{"formula": "surface reaction NHNH_ads → NHN_ads + H_ads on single-crystal Rh(211)", "xc": "r²SCAN+rVV10//rev-vdW-DF2", "remark": "the same calculation in rev-vdW-DF2 missed its lab check; the slab's lower magnetic state isn't used", "activation barrier from the adsorbed reactant [eV]": 1.10, "energy of the transition state relative to the gas-phase reactant [eV]": -1.92}
{"formula": "reaction Ru(EtCp)(dmpd)* → Ru(cyclo[C(CHCH3)CHCHCHCH])(dmpd)* + H* on Ru(0001) precovered with 3.8 NH per nm²", "case": "1.59 nm² cell, dmpd: 2,4-dimethylpentadienyl", "xc": "r²SCAN+rVV10//rev-vdW-DF2", "remark": "the same calculation in rev-vdW-DF2 missed its lab check on clean surfaces' barriers", "activation barrier from the adsorbed reactant [eV]": 0.57, "energy of the transition state less that on the clean surface, both relative to the gas [eV]": 0.95}
{"formula": "bond-breaking step that turns adsorbed CH3CH2CH into adsorbed CH3CH2C plus hydrogen adatom on Co/Si-terminated CoSi(100)", "xc": "r²SCAN+rVV10//rev-vdW-DF2", "remark": "the same calculation in rev-vdW-DF2 missed its lab check; the slab's lower magnetic state isn't used", "activation barrier from the adsorbed reactant [eV]": 0.73}
{"formula": "surface reaction CHOH_ads → HCO_ads + H_ads on single-crystal Mo(111)", "xc": "r²SCAN+rVV10//rev-vdW-DF2", "remark": "the same calculation in rev-vdW-DF2 missed its lab check", "activation barrier from the adsorbed reactant [eV]": 0.43}
{"formula": "reaction ring-C6* → chain-C6* on Si-terminated tetragonal MoSi2(112)", "case": "chain-C6: a chain of bare carbon atoms, ring-C6: a ring of bare carbon atoms", "xc": "RPBE//rev-vdW-DF2", "remark": "a pose that displaces a surface atom is lower; the surface itself rearranges", "activation barrier from the adsorbed reactant [eV]": 0.92}
{"formula": "formation of MoCl5* and NH3* from Mo(NH3)Cl5* on the Mo/N-terminated (001) facet of β-phase Mo2N", "xc": "rev-vdW-DF2", "remark": "this method missed its lab check; only an estimate, as no saddle converged", "activation barrier from the adsorbed reactant [eV]": 0.45}
{"formula": "dissociation of adsorbed SiH3 to adsorbed SiH2 and H on Sc/Si-terminated ScSi(010) (unit cell with c < a < b)", "xc": "RPBE//rev-vdW-DF2", "activation barrier from the adsorbed reactant [eV]": 0.41}
{"formula": "SiH2Cl2* → SiHCl2* + H* on the Si-terminated CoSi2(111) surface", "xc": "RPBE//rev-vdW-DF2", "remark": "the saddle is mainly another motion than the bond's breaking; the reactant is unbound in this method, so this means little", "activation barrier from the adsorbed reactant [eV]": 0.36}
{"formula": "the reaction AlH3* → AlH2* + H* on W(110)", "xc": "r²SCAN+rVV10//rev-vdW-DF2", "remark": "the same calculation in rev-vdW-DF2 missed its lab check", "activation barrier from the adsorbed reactant [eV]": 0.02, "energy of the transition state relative to the gas-phase reactant [eV]": -3.94}
{"formula": "reaction Cu(hfac)* → Cu* + hfac* on Al-terminated θ-CuAl2(001)", "case": "hfac: hexafluoroacetylacetonate", "xc": "r²SCAN+rVV10//rev-vdW-DF2", "remark": "the same calculation in rev-vdW-DF2 missed its lab check; the surface itself rearranges; an earlier saddle may be higher", "activation barrier from the adsorbed reactant [eV]": 0.53}
{"formula": "reaction Ni(tmeda)(C2H5)Cl* → Ni(tmeda)(C2H4)Cl* + H* on Al/Ni-terminated NiAl(110)", "case": "tmeda: tetramethylethylenediamine", "xc": "rev-vdW-DF2", "remark": "this method missed its lab check", "activation barrier from the adsorbed reactant [eV]": 1.40}
{"formula": "reaction Ti(NH3)(Cp)* → Ti(NH2)(Cp)* + H* on N/Ti-terminated TiN(100)", "xc": "r²SCAN+rVV10//rev-vdW-DF2", "remark": "the same calculation in rev-vdW-DF2 missed its lab check", "activation barrier from the adsorbed reactant [eV]": 0.36}
{"formula": "AlI2* dissociation to AlI* + I* on the (110) face of the γ phase of TiAl, Al-terminated", "xc": "rev-vdW-DF2", "remark": "this method missed its lab check", "activation barrier from the adsorbed reactant [eV]": 0.22}
{"formula": "the reaction CH3O* → HCHO* + H* on Si-terminated NiSi2(111)", "xc": "rev-vdW-DF2", "remark": "this method missed its lab check; the barrier may be too low, as DFT didn't follow the whole path", "activation barrier from the adsorbed reactant [eV]": 1.81}
{"formula": "elementary step CH3CH(C)NC(CH3)NCH(CH)CH3* + * → CH3CH(C)NC(CH3)N* + CH3CHCH* on Co(0001)", "xc": "r²SCAN+rVV10//rev-vdW-DF2", "remark": "the same calculation in rev-vdW-DF2 missed its lab check; its magnetic state may differ from rev-vdW-DF2's", "activation barrier from the adsorbed reactant [eV]": 0.69}
{"formula": "the reaction Al(Me-amd)(CH3)* → Al(CH3)* + Me-amd* on Al/Co-terminated CoAl(110)", "case": "Me-amd: N,N'-dimethylacetamidinate", "xc": "rev-vdW-DF2", "remark": "this method missed its lab check", "activation barrier from the adsorbed reactant [eV]": 0.16}
{"formula": "O elimination from cyclo[CH(O)CHCHCHCHCH]* to give C6H6* and O* on the (111) facet of Ir", "xc": "RPBE//rev-vdW-DF2", "activation barrier from the adsorbed reactant [eV]": 1.35}
{"formula": "Si2Cl6(ads) → SiCl2SiCl3(ads) + Cl(ads) on TiSi(210) (Si termination, b < c < a setting)", "xc": "optB88-vdW//rev-vdW-DF2", "remark": "the same calculation in rev-vdW-DF2 missed its lab check; DFT didn't follow the whole path; the saddle is mainly another motion than the bond's breaking", "activation barrier from the adsorbed reactant [eV]": 0.10, "energy of the transition state relative to the gas-phase reactant [eV]": -1.01}
{"formula": "elementary step SiBr3Cl* + * → SiBr3* + Cl* on C54-TiSi2(111) with Si termination", "xc": "rev-vdW-DF2", "remark": "this method missed its lab check", "activation barrier from the adsorbed reactant [eV]": 0.54, "energy of the transition state relative to the gas-phase reactant [eV]": 0.07}
{"formula": "the reaction CH2OH* → CHOH* + H* on Al/Ir-terminated IrAl(110)", "xc": "rev-vdW-DF2", "remark": "this method missed its lab check", "activation barrier from the adsorbed reactant [eV]": 0.61}
{"formula": "SiH3N(CH3)2* → SiH2N(CH3)2* + H* on the Si-terminated NbSi2(10-12) surface", "xc": "rev-vdW-DF2", "remark": "this method missed its lab check; it probably has a faster way to split", "activation barrier from the adsorbed reactant [eV]": 0.06, "energy of the transition state relative to the gas-phase reactant [eV]": -1.64}
{"formula": "decomposition of adsorbed SiIOC(CH3)(CHC(CH3)(O)) to adsorbed SiOC(CH3)(CHC(CH3)(O)) and adsorbed I on the Ru/Si-terminated (110) face of RuSi in the CsCl structure", "xc": "r²SCAN+rVV10//rev-vdW-DF2", "remark": "the same calculation in rev-vdW-DF2 missed its lab check", "activation barrier from the adsorbed reactant [eV]": 0.55}
{"formula": "CH2NH* → CH2N* + H* step on the Si-terminated IrSi(011) slab (axes b < a < c)", "xc": "r²SCAN+rVV10//rev-vdW-DF2", "remark": "the same calculation in rev-vdW-DF2 missed its lab check", "activation barrier from the adsorbed reactant [eV]": 1.14, "energy of the transition state relative to the gas-phase reactant [eV]": -0.84}